Calculated properties

Within SOGGA, the (11-20) surface of Ca4N2ClI (space group R-3m) (7.4 Å film) is found to have a calculated band gap of 1.32 eV.
Within HSE06, the (010) surface plane of ordered Mg$_{0.5}$Cd$_{0.25}$Zn$_{0.25}$O (space group Cm, #8) (6.7 Å film) is found to have a calculated band gap of 3.25 eV.